{"formula": "pristine Al(111)", "case": "C atom (bonded to 2 C and N) of intact adsorbed aniline, adsorbate coverage of 0.91 per nm²", "xc": "r2SCAN on r2SCAN+rVV10 geometries", "ground-state Bader charge of C [e]": 0.25, "C Bader charge (core-hole state, incl. hole charge) [e]": -0.90, "adsorbate Bader electron gain in the core-hole state (overstates charge transfer)": 0.76}
{"formula": "(101) surface of α-cristobalite SiO₂ with a single-silanol density of 4.9 nm⁻²", "case": "C atom (in C2H6ClSi; bonded to 3 H and Si; one of 2 alike) of the adsorbed product of the step O-H* + SiMe3Cl → O-SiMe2Cl* + CH4, adsorbate coverage of 0.61 per nm²", "xc": "r2SCAN on r2SCAN+rVV10 geometries", "remark": "the product may have lower forms", "ground-state Bader charge of C [e]": -0.81, "C Bader charge (core-hole state, incl. hole charge) [e]": -1.45, "adsorbate Bader electron gain in the core-hole state (overstates charge transfer)": 0.08, "max–min spread in initial-state C 1s chemical shifts among like atoms [eV]": 0.15}
{"formula": "monoclinic zirconia", "case": "pair made of Zr-site Si and O-site C, charge +2, on the O site with 3 Zr at 2.05 to 2.16 Å, atom: C with 2 O at 1.43 to 1.47 Å, 1 Si at 1.85 Å and 1 Zr at 2.44 Å, part of the defect", "xc": "r²SCAN", "ground-state Bader charge of C [e]": -0.07}
{"formula": "pristine Rh(111)", "case": "C atom (in C2H5Zn; bonded to 2 H, C and Zn) of reacted ZnEt2 (split into C2H5Zn (on Rh) and C2H5 (on Rh)), adsorbate coverage of 1.01 per nm²", "xc": "r2SCAN on r2SCAN+rVV10 geometries", "remark": "other products may be lower", "ground-state Bader charge of C [e]": -0.29}
{"formula": "Si(100)-(2×1) with the dangling bond of every dimer atom saturated by one F", "case": "C atom (in C5H13AlO; bonded to 3 H and C; one of 2 alike) of reacted AlMe2(OiPr) (turned into C5H13AlFO (with F from the slab, on Si)), adsorbate coverage of 0.85 per nm²", "xc": "r2SCAN on r2SCAN+rVV10 geometries", "remark": "other products may be lower", "ground-state Bader charge of C [e]": 0.02, "C Bader charge (core-hole state, incl. hole charge) [e]": -1.13, "adsorbate Bader electron gain in the core-hole state (overstates charge transfer)": 0.11}
{"formula": "pristine Ru(0001)", "case": "C atom (bonded to 2 H and 2 C) of intact adsorbed (2,4-dimethylpentadienyl)(ethylcyclopentadienyl)ruthenium, adsorbate coverage of 0.99 per nm²", "xc": "r2SCAN on r2SCAN+rVV10 geometries", "remark": "partly dissociated, with a bond stretched by over 18%; the hole is probably overscreened in this small cell; a charge-transfer final state, so the main line may lie higher", "C Bader charge (core-hole state, incl. hole charge) [e]": -1.06, "adsorbate Bader electron gain in the core-hole state (overstates charge transfer)": 0.74}
{"formula": "pristine RuAl (110) facet", "case": "C atom (in CH3AlCl; bonded to 3 H and Al) of reacted AlMeCl2 (split into CH3AlCl (on Ru) and Cl (on Al and Ru)), adsorbate coverage of 1.00 per nm²", "xc": "r2SCAN on r2SCAN+rVV10 geometries", "remark": "other products may be lower", "ground-state Bader charge of C [e]": -0.71, "C Bader charge (core-hole state, incl. hole charge) [e]": -1.36, "adsorbate Bader electron gain in the core-hole state (overstates charge transfer)": 0.62}
{"formula": "a-Al₂O₃ with OH coverage of 7.2 nm⁻²", "case": "C atom (bonded to H and 2 N; one of 2 alike) of intact adsorbed 1,2,4-triazole, adsorbate coverage of 0.90 per nm²", "xc": "r2SCAN on r2SCAN+rVV10 geometries", "remark": "one small patch, and a learned potential made the glass; the surface is metastable, as it has a lower form", "ground-state Bader charge of C [e]": 1.10, "max–min spread in initial-state C 1s chemical shifts among like atoms [eV]": 0.32}
{"formula": "β-Si3N4(0001) with 6.0 NH2 and 6.0 NH per nm²", "case": "C atom (in C10H24N3W; bonded to N and 3 C; one of 2 alike) of the adsorbed product of the step N-H* + W(NtBu)2(NMe2)2 → N-W(NtBu)2(NMe2)* + HNMe2, coverage 0.67 per nm²", "xc": "r2SCAN on r2SCAN+rVV10 geometries", "remark": "the product may have lower forms", "ground-state Bader charge of C [e]": 0.45, "C Bader charge (core-hole state, incl. hole charge) [e]": -0.66, "adsorbate Bader electron gain in the core-hole state (overstates charge transfer)": 0.13, "max–min spread in initial-state C 1s chemical shifts among like atoms [eV]": 0.12}
{"formula": "ZnO(0001) (wurtzite, hydroxylated, 5.6 bridging OH/nm²)", "case": "C atom (in C6H18HfN3; bonded to 3 H and N; one of 6 alike) of the adsorbed product of the step O-H* + Hf(NMe2)4 → O-Hf(NMe2)3* + HNMe2, adsorbate coverage of 0.92 per nm²", "xc": "r2SCAN on r2SCAN+rVV10 geometries", "remark": "the slab has an unscreened polarization field; the product may have lower forms", "ground-state Bader charge of C [e]": 0.37, "C Bader charge (core-hole state, incl. hole charge) [e]": -0.72, "adsorbate Bader electron gain in the core-hole state (overstates charge transfer)": 0.19, "max–min spread in initial-state C 1s chemical shifts among like atoms [eV]": 0.41}
{"formula": "clean (010)-oriented NiSi surface (Pnma convention, b shorter than a and c)", "case": "C atom (bonded to 3 H and C) of intact adsorbed EtOH, adsorbate coverage of 0.89 per nm²", "xc": "r2SCAN on r2SCAN+rVV10 geometries", "remark": "the thin slab distorts; the surface is metastable, as it has a lower form", "ground-state Bader charge of C [e]": 0.08}
{"formula": "pristine TiN (100) facet", "case": "C atom (bonded to 3 H and N; one of 4 alike) of intact adsorbed SiMe2(NMe2)2, adsorbate coverage of 0.86 per nm²", "xc": "r2SCAN on r2SCAN+rVV10 geometries", "ground-state Bader charge of C [e]": 0.28, "max–min spread in initial-state C 1s chemical shifts among like atoms [eV]": 0.09}